Calculations on monoclinic Pd4Cu3Sn2 (C2/m) with DFT-r2SCAN yield a lattice parameter a of 8.286 Å, a b of 4.064 Å, a c-axis lattice parameter of 8.214 Å, a ρ_calc of 10.52 g/cm3, a nearest-neighbor distance averaged over all atoms of 2.651 Å and a β angle of the conventional unit cell of 102.9 deg. Calculations on substitutional Pd on the Ni site in rhombohedral Ti4Pt3NiGe4 (R3m) (1 out of 4) with DFT-r2SCAN yield a lattice parameter a of 4.165 Å, a c-axis lattice parameter of 40.81 Å, a ⟨d_NN⟩ (dopant site, 8-fold coordination) of 2.565 Å and a relative change in volume per atom of 0.860 %. Calculations on substitutional Fe on the Ti site in C15 TiCr2 (1 out of 8) with DFT-r2SCAN yield a lattice parameter a of 6.784 Å, a ⟨d_NN⟩ (dopant site, 16-fold coordination) of 2.833 Å and a relative change in volume per atom of -1.106 %. With DFT-r2SCAN, we obtain for La4AlSbSe2 (P2/m) a lattice parameter a of 7.791 Å, a b of 4.386 Å, a c-axis lattice parameter of 7.796 Å, a ρ_calc of 5.675 g/cm3, a nearest-neighbor distance averaged over all atoms of 3.138 Å and an average nearest-neighbor distance around Se (CN = 6) of 3.134 Å. With DFT-r2SCAN, we obtain for hexagonal ZrPtSi (P63mc) a lattice parameter a of 4.219 Å and a c-axis lattice parameter of 6.691 Å. With DFT-r2SCAN, we obtain for substitutional Zr on the Al site in γ-TiAl (P4/mmm) (1 out of 16) a lattice parameter a of 2.846 Å, a c-axis lattice parameter of 4.028 Å, a ⟨d_NN⟩ (dopant site, 12-fold coordination) of 2.887 Å and a relative change in volume per atom of 1.607 %. With DFT-r2SCAN, we obtain for substitutional Cu on the Ag site (site 2 of 2) in monoclinic Sc3PdAg3O8 (C2/m) (1 out of 6) a lattice parameter a of 10.97 Å, a b of 6.283 Å, a c-axis lattice parameter of 7.425 Å, a ⟨d_NN⟩ (dopant site, 2-fold coordination) of 1.856 Å and a relative change in volume per atom of -1.283 %. Calculations on monoclinic Cd2SeTe (Cm) with DFT-r2SCAN yield a lattice parameter a of 16.59 Å, a b of 4.496 Å and a c-axis lattice parameter of 7.750 Å.